{"compound": "Magnéli phase V6O11", "system": "(110) slab", "method": "r2SCAN+U+rVV10", "surface energy [J/m^2]": 1.25}